Crystal & Space group & Functional & Gold electric field gradient (V$_{zz}$) [×10²¹ V/m²] & Au-site field-gradient asymmetry parameter & Magnitude of the Au quadrupole coupling constant [MHz] & Au NQR frequency ν$_{NQR}$ (highest line) [MHz] \\
\hline
AgBiAuTe3 & P21/m & r²SCAN+rVV10 & 27.4 & 0.96 & 362 & 207 \\